## Y3Al2BN6 (space group P3m1)
HSE06@PBE results
calculated direct gap E_g,dir: 2.961 eV

## Cs2CuPBr6 (space group P4/mmm)
DFT (r2SCAN) results
volume per atom: 30 Å³/atom

## ordered In0.8Ga0.2As (space group R3m, #160)
MACE-MPA-0 (machine-learned potential) results
volume per atom: 29 Å³/atom

## SnSi2Ge3 (space group P3m1, #156)
PET-OMAD-S (machine-learned potential) results
remark: without LO-TO splitting
highest phonon wavenumber at q = 0 (without LO–TO splitting): 374 1/cm

## TaAlLaNaO6 (space group F-43m, #216)
DFT (PBEsol) results
calculated direct gap E_g,dir: 3.283 eV

## VZrHfN3 (space group P3m1, #156), strained +6.75% in shear between [11-20] and [0001]
DFT (r2SCAN) results
remark: doubtful
mean nearest-neighbour (NN) spacing: 2.121 angstrom
minimum first-shell coordination distance d_min of Zr: 2.178 angstrom
distance from Zr to its farthest first-shell neighbor: 2.372 angstrom

## zinc-blende BiGa, (110)-plane biaxial strain: -2%
PBEsol+SOC results
calculated band-gap energy: 0.0 eV

## TiCrCN (space group Cm, #8)
DFT (PBEsol) results
D(E) averaged from about 0.4 eV below to about 0.4 eV above E_F: 0.396 states/eV per atom
maximum site-projected spin moment: 1.493 μ_B